aqueous [AsO3(C2H4NO2)]²⁻ (distorted tetrahedral, singlet, ligand bound by 1 amine N; ligand, in any protonation state: glycinate) was studied in B3LYP-D4/C-PCM with no outer waters, where its As–N(amine) distance equals 2.026 angstrom and its As–O bond length for the oxo ligand equals 1.673 angstrom.